Compound; System; Method; Remark; Result
amorphous InGaZnO4 of low density (5.24 g/cm³); In atom (bonded to 5 O at 2.02 to 2.19 Å), defect-free, quenched sample 8; LAK on r2SCAN geometries; "such values missed their lab check, which had only other elements; a learned potential made the glass"; C_Q(¹¹⁵In) -229 MHz
thermal ALD of Mo on Mo(110) from Mo((CH3)3CN)2Cl2, then chd; doses: 10 Pa for 2 s then 100 Pa for 10 s, with 5 s purges, chd: 1,3-cyclohexadiene; a mean-field microkinetic model on RPBE//rev-vdW-DF2 (worse than guessing on published processes); "this model missed its lab check; the model has no sink for the precursor's carbon, so any that stays limits growth; no growth of Mo, with solid C favoured; that may be false, as this functional puts deposition too far uphill"; "net Mo gain per ALD cycle at a substrate temperature of 100 °C 0.00 atoms/nm²; net Mo gain per ALD cycle at a substrate temperature of 200 °C 0.00 atoms/nm²"
Cu(Cl) Σ11 (113)/[1-10] symmetric tilt grain boundary, fcc Cu host with Cl at the boundary; solute coverage of one atom per 0.85 nm²; DFT (r2SCAN); not checked against measurements; free surface segregation energy E_seg (bulk Cu substitutional reference, as-cleaved solute site, exothermic negative) -3.84 eV
FCC Cu(111)/HCP Ru(0001) heterointerface containing carbon at an areal density of 6.8 atoms/nm²; from bottom to top, interface supercell of 13:12 surface cells, strain no more than 1.4%, close-packed rows 16° off those of the crystal before; LAK + Landauer transport; "the same calculation in r2SCAN missed its lab check on sharp joins of pure metals; an idealized interface"; "area-normalized resistance 0.970 fΩ m²; average probability that an electron coming from the lower Cu is reflected 47.4 %; mean electron reflection probability for incidence from the upper Ru 66.3 %; area-normalized Landauer conductance 0.5855 ×10¹⁵ S/m²"
short-circuited ZrN(111)/Al0.75Sc0.25N(0001)/ZrN(111) capacitor with a wurtzite film and N-terminated electrodes; 8 cation planes thick, ordered alloy with zigzag chains of the rarer cation, rock-salt ZrN strained to fit the film, single domain, planes counted from the interface that the polarization points away from; r2SCAN+rVV10; "not checked against measurements; an electrode reconstructed; an interface reacted"; "polar cation–anion offset (out of plane, cation plane no. 1) 0.40 Å; polar cation–anion offset (out of plane, cation plane no. 2) 0.53 Å; polar cation–anion offset (out of plane, cation plane no. 3) 0.52 Å; polar cation–anion offset (out of plane, cation plane no. 4) 0.53 Å; polar cation–anion offset (out of plane, cation plane no. 5) 0.53 Å; polar cation–anion offset (out of plane, cation plane no. 6) 0.53 Å"
a-Al2O3 functionalized with OH at 7.2 groups/nm²; "I atom (in I3Si; bonded to Si; one of 3 alike) of reacted SiI4 (split into I3Si (on O) and I (with no bond to the surface)), adsorbate coverage of 0.90 per nm²"; r2SCAN on r2SCAN+rVV10 geometries; "one small patch, and a learned potential made the glass; the surface is metastable, as it has a lower form; other products may be lower"; "ground-state Bader charge of I -0.40 e; net Bader charge of the core-ionized iodine atom, core-hole charge included 0.14 e; gain in QTAIM electron population of the adsorbate due to the core hole (exaggerates the charge transfer) 0.12; full span of initial-state I 3d5/2 XPS shifts within the set of like atoms (highest − lowest) 0.15 eV"
Si32P4O74 model of phosphosilicate glass with one phosphorus atom per eight silicon atoms; reaction P-O + HF → P-F + H-O of one molecule with one P-O bond, after reaction at one typical site with bond length 1.55 Å, attacked P bound to 4 O, leaving O bound to 1 P and 1 Si with a bond angle of 147°; r2SCAN+rVV10; the glass is a bond-switching model; "Bader charge on the attacked P atom 3.78 e; AIM charge on the departing oxygen atom -1.49 e; atoms-in-molecules (AIM) net charge of the molecule's fluorine -0.82 e; Bader charge of the transferred hydrogen 0.68 e"
C11b molybdenum disilicide; Ag substitutional on Mo (Ag_Mo); DFT-PBEsol; not checked against measurements; "formation energy relative to the unstrained crystal at -1.5% hydrostatic volume strain 116 meV; formation energy relative to the unstrained crystal at +1.5% hydrostatic volume strain -118 meV; formation energy relative to the unstrained crystal at -2% biaxial strain in the (001) plane 293 meV; formation energy relative to the unstrained crystal at +2% biaxial strain in the (001) plane -356 meV; formation energy relative to the unstrained crystal at -1% strain under [100] uniaxial stress 52 meV; formation energy relative to the unstrained crystal at +1% strain under [100] uniaxial stress -69 meV"
SnCl4 on am-SiO2 with a surface OH concentration of 4.1×10¹⁴ cm⁻²; adsorbed without dissociation, 0.69/nm²; r2SCAN+rVV10; "this method missed its lab check; one small patch, and a learned potential made the glass; the surface is metastable, as it has a lower form"; adsorption energy, negative when adsorption is favourable -0.70 eV
amorphous In-Ga oxide (In:Ga = 1:1); "O atom (bonded to 4 In; 3.26 Å from the defect) at interstitial H (charge +1; as a hydroxyl; nearest metals Ga at 2.4 Å, In at 2.7 Å, Ga at 2.8 Å, In at 2.9 Å and In at 3.1 Å)"; LAK on r2SCAN geometries; "such values missed their lab check; a learned potential made the glass; includes a lasting rearrangement of the glass"; ¹⁷O quadrupole coupling C_Q (eQV_zz/h) 1.41 MHz
Pca2_1 Hf0.5Zr0.5O2 (111) slab in vacuum (4 cation layers); polar c axis, layer-by-layer Hf/Zr ordering, OH⁻ and H⁺ adsorbed on the positive and negative faces respectively, each at 1 per 45 Å²; r2SCAN+rVV10; not checked against measurements; "average bond length in cation layer 1 from the positive polar surface 2.141 Å; average bond length in cation layer 2 from the positive polar surface 2.138 Å; average bond length in cation layer 3 from the positive polar surface 2.140 Å; average bond length in cation layer 4 from the positive polar surface 2.119 Å"
wurtzite AlN with Mg on 8.33% of the cation sites and O on 8.33% of the anion sites; σ = 0, single SQS configuration, Al44Mg4N44O4; DFT-PBEsol; the same calculation in r2SCAN+rVV10 missed its lab check; "ε_xx^∞ (x ⊥ c) 4.43; ε_zz^∞ (z ∥ c) 4.65"